crystal, symmetry, system, functional, m_h* (harmonic average over directions) [m_e]
Ce2HfO6, P-3m1, -, PBEsol, 1.843
InAl6P2As5, Imm2, in the unit cell of GaAl6P2As5, PBEsol, 0.287